DFT results

| Crystal | Space group | Theory | Birefringence Δn | n | measured |
|---|---|---|---|---|---|
| Gd3YO6 | No. 148 | HSE06, on the structure from r²SCAN, of the electrons alone, at long wavelengths | 0.015 | 1.920 | - |
| Ruddlesden-Popper SrNdCoO4 | No. 107 | r²SCAN, of the electrons alone, at long wavelengths | 0.137 | 2.471 | - |
| double perovskite lanthanum magnesium titanate | - | HSE06, of the electrons alone, at long wavelengths | 0.031 | 2.112 | - |
| SrNb2O4 | No. 57 | HSE06, of the electrons alone, at long wavelengths | 1.090 | 2.757 | - |
| HfSiO4 | I41/amd | r²SCAN, of the electrons alone, at long wavelengths | 0.052 | 1.925 | - |
| AgBiW2O8 | C2/m | HSE06, of the electrons alone, at long wavelengths | 0.110 | 2.148 | - |
| schafarzikite-type zinc antimonite | - | r²SCAN, of the electrons alone, at long wavelengths | 0.070 | 2.122 | - |
| barium metastannate | No. 15 | r²SCAN, of the electrons alone, at long wavelengths | 0.105 | 1.797 | BaSnO3 (cubic perovskite, Pm-3m): refractive index 1.94 (single crystal, at 1000 nm) |